Calculated properties

According to DFT-PBEsol, ordered Cd₀.₇₅Hg₀.₂₅S₀.₇₅Se₀.₂₅ (space group Amm2) has a volume per atom of 25.7 Å³ per atom. At the DFT-HSE06 level, Sc₅AsTe₄ (space group Immm) shows a volume per atom of 24.1 Å³ per atom. At the EAM (force field) level, Ag₇Ni₂ (space group Fmmm) shows a volume per atom of 16.0 Å³ per atom. At the PET-OMAD-S+D3(BJ) (machine-learned potential) level, GaAlS₃ (space group Cmc2₁) shows a volume per atom of 18.5 Å³ per atom. According to rVV10, C6F8O4 (space group P-1) (at 3 GPa) has a volume per atom of 10.3 Å³ per atom. At the DFT-PBEsol level, SrMgHg₂In₂ (space group P3̄m1) shows a volume per atom of 25.4 Å³ per atom. At the DFT-HSE06 level, LiAuAl₂Se₄ (space group I4̄2m) shows a volume per atom of 23.4 Å³ per atom. At the GAM level, NaIn₂Br₃ (space group Immm) shows a volume per atom of 36.9 Å³ per atom.